First-principles data

At the DFT-PBEsol level, O diffusion along the Σ11 (113)[1-10] symmetric tilt grain boundary in fcc Au (remark: the same calculation in r2SCAN missed its lab check) shows a migration barrier of the interstitial O (along [1-10]) of 0.56 eV and a migration barrier of the interstitial O (along [33-2]) of 0.71 eV.
According to RPBE, O diffusion along the coherent interface of W(001) with TiN(001) (periodic interface cell with 1:1 surface cells, 0° between the lattices, TiN strain 5.9% × 5.9%) (remark: the same calculation in r2SCAN missed its lab check; an idealized interface) has a migration barrier of the interstitial O (along [010]) of 0.36 eV and a migration barrier of the interstitial O (along [-100]) of 0.36 eV.